Computed values

monoclinic BaCuFeF7 (Cc)
functional: r2SCAN+U
r.m.s. amplitude of vibration of barium parallel to the a axis at 298 K: 0.102 angstrom
√⟨u_b²⟩ of Ba at 298 K: 0.096 angstrom
root-mean-square displacement of barium along the c axis at 298 K: 0.107 angstrom
r.m.s. amplitude of vibration of copper parallel to the a axis at 298 K: 0.086 angstrom
√⟨u_b²⟩ of Cu at 298 K: 0.100 angstrom
root-mean-square displacement of copper along the c axis at 298 K: 0.105 angstrom

FeTaO4 (Pbcn)
functional: r2SCAN+U
r.m.s. amplitude of vibration of oxygen parallel to the a axis at 298 K: 0.074 angstrom
√⟨u_b²⟩ of O at 298 K: 0.073 angstrom
root-mean-square displacement of oxygen along the c axis at 298 K: 0.070 angstrom